1. orthorhombic AuCuSn8 [C222, #21]: MACE-MPA-0 (machine-learned potential) atomic volume 25.4 Å^3/atom
2. trigonal TaNbC2 [P-3m1, #164], Hf-for-Nb substitution, 1/8 substitution: PET-OMat-S (machine-learned potential) substitution energy E_sub -0.65 eV
3. In3GaSe3S [Cm], sheet, 2 layers: HSEsol (remark: doubtful) CBM depth below vacuum 4.16 eV
4. rhombohedral MgSiTe3 [R3m, #160], ultrathin sheet, 1L nanosheet: DFT-r2SCAN (remark: doubtful: it includes the strain energy of another functional's geometry) formation energy per atom -0.21 eV atom⁻¹
5. CuPt-ordered InAlP2(11-20) surface [R3m, #160], 6.1 Å thick film: DFT-PBEsol CBM depth below vacuum 4.86 eV
6. tetragonal Ba4HfTiZr2O12 [I4/mmm, #139]: MACE-MPA-0 (machine-learned potential) transverse acoustic velocity v_T in polycrystalline form 3.738 km/s, Θ_D (elastic) 504.6 K
7. trigonal Ta2WNb3C3N3 [P31m, #157]: DFT-r2SCAN atomic volume 10.8 Å^3/atom
8. orthorhombic WMoTe4 [Pmmn, #59], ultrathin sheet, 2 monolayers: rVV10 ionization potential (IP) 4.89 eV
9. trigonal Ga4TeSe3 [P3m1, #156]: PBE+D2 (remark: doubtful: it includes the strain energy of another functional's geometry) formation energy per atom -0.49 eV atom⁻¹
10. orthorhombic Mg2Zn3O5 [Imm2, #44], neutral Zn vacancy (site 1 of 2), supercell size: 30 atoms: PBEsol+D3(BJ) net spin magnetic moment per cell 2 μ_B, maximum local spin moment 0.337 μ_B
11. chalcopyrite CdGeAs2(1 1 0) surface, 6.3 Å thick film: MS2 ionization potential (IP) 5.21 eV
12. rutile-type SiO2(1 0 0) surface, 4.2 Å thick film: RPBE ionization potential (IP) 8.81 eV [measured: SiO2 (amorphous): ionisation energy 9.4 eV]
13. MgTe, (11-20)-oriented film, slab thickness of about 9 Å: DFT-HSE06 calculated band-gap energy 3.51 eV
14. TiGeSi [C2/c], (001) surface, 10.9 Å film: DFT-PBEsol workfunction 4.01 eV
15. tetragonal LaNi2P2 [I4/mmm, #139]: DFT (LDA) (remark: doubtful: it includes the strain energy of another functional's geometry) formation energy per atom -1.02 eV atom⁻¹
16. trigonal ZrTa2C3 [P-3m1, #164], W-for-Ta substitution, 1/8 substitution: DFT-PBEsol average DOS within approximately ±0.4 eV of the Fermi level 0.309 states/eV per atom